Simulation summary

[r2SCAN+rVV10] La4Y3S8 (C2/m): states at the Fermi level per eV per atom of its element (La 5d) = 0.64, states at the Fermi level per eV per atom of its element (La 4f) = 0.13, states at the Fermi level per eV per atom of its element (Y 4d) = 0.62, states at the Fermi level per eV per atom of its element (S 3p) = 0.063